*AlHF2 → *AlF2 + *H on the Al/Ru-terminated RuAl(110) facet; r2SCAN+rVV10//rev-vdW-DF2 (remark: the same calculation in rev-vdW-DF2 missed its lab check; the slab's lower magnetic state isn't used; the top lies below the separated reactants or products); reaction barrier measured from the adsorbed reactant: 0.10 eV; saddle-point energy with respect to the gaseous reactant: -2.97 eV
a-InGaZnO (In:Ga:Zn = 1:4:1), O atom (bonded to 3 Ga; 1.93 Å from the defect) at an O vacancy holding two H (charge +2; as one H on metal and a hydroxyl; the missing O was bonded to 2 Ga and 1 Zn; nearest metals Ga at 1.8 Å, Ga at 1.9 Å, Zn at 2.6 Å, Ga at 2.9 Å and Ga at 3.7 Å); LAK on r2SCAN geometries (remark: such values missed their lab check; a learned potential made the glass); ¹⁷O quadrupole coupling constant (C_Q): 4.75 MHz
mono-F-terminated Si(100)-(2×1) (one F bonded to each dimer atom), etch step (*Si)GeF3 + F2(g) → *SiF + GeF4(g) (F2 breaking the last Ge-Si back bond; once the site has reacted with 2 F2; Ge in place of the reacting Si atom), 1.18 nm² cell; ωB97M-V//r2SCAN+rVV10 (remark: not checked against measurements); pre-reaction adsorption energy, negative for a bound state: -0.12 eV
pristine (110) facet of W, ordered monolayer of the thiol C8H18S (R-SH → RS* + ½ H2, R = octyl); optB88-vdW on rev-vdW-DF2 geometries (remark: this kind of calculation missed its lab check); grafting density giving the lowest per-molecule energy (of 3.54, 4.04 and 4.72): 3.54 molecules/nm²
the reaction MoH2Cp2* → MoH2(cyclo[CCHCHCHCH])(Cp)* + H* on Mo(110); RPBE//rev-vdW-DF2 (remark: it probably has a faster way to split); saddle-point energy with respect to the gaseous reactant: -1.33 eV
fluorinated β-Ga2O3(010), with 11.6 F per nm², ligand transfer F* + TiBr4 → Br* + TiFBr3, which hands Br to a top Ga atom (originally bonded to 3 F and 2 O), 1.37 nm² cell; ωB97M-V//r2SCAN+rVV10 (remark: r2SCAN+rVV10 missed its lab check on barriers; a higher saddle may lie on the way; a more strongly bound state lies off this path; the surface is metastable, as it has a lower form); overall activation barrier including product desorption (maximum energy increase from any state to a subsequent one): 0.72 eV
alpha-Al2O3 (space group R-3c), Cd on Al's site, charge +1, spin 1, about C3 symmetry; DD-PBE0 on HSE06 geometries; total spin-up minus spin-down population of the Al atoms: -0.04 electrons; total spin-up minus spin-down population of the Cd atoms: 0.23 electrons; total spin-up minus spin-down population of the O atoms: 1.80 electrons
baddeleyite-type HfO2, complex of a substitutional N impurity at the O site and a substitutional Zr impurity at the Hf site, charge 0, spin 1/2, on the O site with 3 Hf at a mean 2.08 Å, about C1 symmetry; HSE06 (remark: this charge is never the stable one); total spin-up minus spin-down population of the Hf atoms: 0.01 electrons; total spin-up minus spin-down population of the N atoms: 0.85 electrons; total spin-up minus spin-down population of the O atoms: 0.15 electrons; total spin-up minus spin-down population of the Zr atoms: -0.01 electrons
amorphous In-Ga-Zn oxide (In:Ga:Zn = 2:3:1), In atom (bonded to 6 O at 2.05 to 2.36 Å), defect-free, quenched sample 7; r2SCAN with semicore states (remark: such values missed their lab check, which had only other elements; a learned potential made the glass); ¹¹⁵In quadrupolar coupling constant C_Q: 297 MHz
CO adsorbate on RuSi(110) in the CsCl structure, terminated by both Ru and Si, carrying 14.4 preadsorbed Si per nm², 0.97 nm² cell; rev-vdW-DF2 (remark: an adsorbed state may be short-lived); net charge of the adsorbed species by Bader analysis: -1.16 e; adsorption-induced work function change: 0.46 eV; maximum harmonic vibrational wavenumber of the adsorbate: 1636 cm^-1
low-density amorphous structure of InGaZnO4 at 4.75 grams per cubic centimetre, O atom (of a hydroxyl; neighbours In at 2.20 Å (which has 4 O), In at 2.25 Å (5 O), In at 2.34 Å (6 O); H at 0.972 Å; 0.97 Å from the defect) at interstitial H (charge +1; as a hydroxyl; nearest metals In at 2.5 Å, In at 2.6 Å, In at 2.7 Å, Zn at 2.9 Å and Ga at 3.2 Å), 1 eV broadening, energy scale calibrated to ZnO's measured peak; LAK with a full core hole on r2SCAN geometries (remark: such values missed their lab check; a learned potential made the glass); leading-edge position of the O K-edge XAS at σ_abs = 0.25 Mb: 533.39 eV; spectral centroid Ec of the oxygen K-edge absorption in the range 528 to 548 eV: 538.99 eV; O K-edge XAS peak position (1st of 2 peaks): 535.2 eV; energy of the 2nd of 2 peaks in the O K-edge XANES: 538.2 eV
RuO2 (space group P42/mnm), chlorine trapped by the ruthenium vacancy, Cl next to 1 O; r2SCAN (remark: run without spin, though r2SCAN would give the crystal moments); closest Cl-O contact: 1.70 Å; d(Cl–V_Ru) with the vacancy at the nearest ideal Ru site: 0.27 Å
O-deficient orthorhombic Pca2_1 Hf0.5Zr0.5O2 with uncompensated vacancies on 3.12% of the O sites, (111) film at +2% biaxial strain, one quasi-random Hf16Zr16O62 cell, uniform polarization reversal with the polar and spacer layers swapping roles; PBEsol (remark: not checked against measurements; another path to the same state is lower); polarisation switching barrier: 89.9 meV per formula unit
perovskite-phase BaZrO3 with 1 magnesium substituted for zirconium and 1 oxygen vacancy for every 8 formula units, lowest arrangement found, stress-free, space group Cm, pseudocubic axes a ≤ b ≤ c; PBEsol (remark: the same calculation in PBEsol on the r2SCAN+rVV10 structure missed its lab check); high-frequency dielectric constant along a: 4.76; bb component of the electronic dielectric tensor: 4.76; clamped-ion dielectric constant in the c direction: 4.77
HfZrO4 (space group Pc), C on O's site, on the O site with 2 Hf + 2 Zr neighbours at a mean 2.19 Å, net spin 1 μB at charge -1 and 0 μB at charge -2; DD-r2SCAN (remark: one charge is never the lowest (negative U); such values missed their lab check); emission FWHM at 0 K for electron capture in charge state -1: 0.51 eV
amorphous HfO2 on amorphous In3GaZn2O8, Zn atom (bonded to 4 O at 1.89 to 1.99 Å; 2.2 Å from the defect's centre; 5.0 Å into the amorphous In3GaZn2O8 from the interface) at interstitial H (charge +1; 3.2 Å into the amorphous In3GaZn2O8 from the interface) in a stack; PBEsol ΔSCF on HSE06 geometries (remark: atoms' shifts narrowly missed their lab check; one small model of the interface); Zn 2p core-electron binding energy shift (ΔCEBE), zeroed at the interior average of the amorphous In3GaZn2O8 film without the defect: 0.01 eV; Zn 2p core-level shift in the initial-state approximation, relative to the average for atoms inside the amorphous In3GaZn2O8 in the absence of the defect: 0.12 eV; Zn 2p binding energy shift arising from final-state effects, relative to the average line inside the amorphous In3GaZn2O8 in the absence of the defect: -0.11 eV